Computed values

Crystal, Symmetry, System, Theory, Calculated band gap [eV], lab value
TlAsSe₂, P2₁/c, -, DFT (PBEsol), 0.65, -
rock-salt BaS, Fm-3m, on the r2SCAN+rVV10 structure, QSGW, 4.59, "band gap 3.81 eV (NaCl type, single crystal, 2 K, indirect, X conduction band to Gamma valence band)"